Formula, Space group, System, measured, Functional, Remark, Result
Al2AsSb, P4/nmm, -, -, AM05, doubtful, density of states within about 0.2 eV of the Fermi level 0.364 states/eV per atom
Cs2Ag2Cd2Te3Se, C2, -, -, HSE06, -, calculated smallest direct gap 1.695 eV
Hf4AlP, I422, -, -, HSE06, doubtful: it includes the strain energy of another functional's geometry, energy of formation -0.77 eV per atom
K2SrGeCl6, R3, -, -, MACE-MPA-0 (machine-learned potential), -, bulk modulus 22 GPa
rhombohedral BaTiO3, R3m, -, "static permittivity 500 (trigonal perovskite, 173 to 203 K, approximate, below 100 MHz)", r2SCAN, doubtful: two programs disagree under PBEsol, static permittivity 37.8
SrZrSi2O7, Cmcm, -, -, HSE12, -, calculated smallest direct gap 7.026 eV
TaMoGa, I4mm, -, -, PET-OMat-S (machine-learned potential), -, volume 16.5 Å³ per atom
CuAsTe, Pnma, -, -, HSE06, -, volume 25.0 Å³ per atom
VMo, Imma, -, -, HSE06, -, volume 14.1 Å³ per atom
AlPS3Se, P1, "biaxial ε∥ = +1.6%, (001) plane", -, MS-PBEl, -, volume 25.7 Å³ per atom
Mg2Zn3O5, R3m, -, -, r2SCAN, -, mean electron mass 0.27 electron masses
Mo5As2P3, P-6m2, on the lattice of Ta5As2P3, -, r2SCAN, -, mean distance to the nearest neighbour 2.543 Å; mean distance from the Mo site to its 6 nearest neighbours 2.567 Å